First-principles data

formula & system & method & remark & result \\
\hline
As solute at the Σ5(310)[001] STGB in bcc Mo & solute on the Mo site 2.1 Å away from the interface plane, boundary area of 0.78 nm² per solute atom & r2SCAN & this method missed its lab check & segregation energy from a substitutional site in bulk Mo (negative if bound) -0.45 eV \\
splitting of surface-bound Co(CH$_2$CHCH$_2$)(CO)$_3$ into surface-bound Co(CH$_2$CHCH)(CO)$_3$ and H on the Co/Si-terminated (100) face of CoSi already carrying 2.6 CH$_2$CHCH$_2$ adsorbates per square nanometer & supercell area of 1.56 nm² & harmonic transition-state theory on RPBE//rev-vdW-DF2 & may be too fast, as any rise to the separated fragments isn't counted; the reactant is unbound in this method, so this means little & log10 of the forward rate constant in s⁻¹ (200 °C) 12.5; log10 of the forward rate constant in s⁻¹ (300 °C) 12.9; log10 of the forward rate constant in s⁻¹ (400 °C) 13.1 \\
Sr-substituted rocksalt CaO (2 Sr_Ca per 16-f.u. cell) & one quasi-random cell, stress-free, space group Fmmm, pseudocubic axes a ≤ b ≤ c & PBEsol & the same calculation in PBEsol on the r2SCAN+rVV10 structure missed its lab check & optical permittivity along a 3.86; optical permittivity along b 3.86; optical permittivity along c 3.87 \\
amorphous phase of In-Ga-Zn-O with 5:1:6 cation stoichiometry & O atom (bonded to 1 In, 1 Ga and 1 Zn at 1.82 to 2.16 Å), sample 6, generated by quenching, no defect introduced & LAK on r2SCAN geometries & such values missed their lab check; a learned potential made the glass & quadrupole coupling C_Q of ¹⁷O 2.95 MHz \\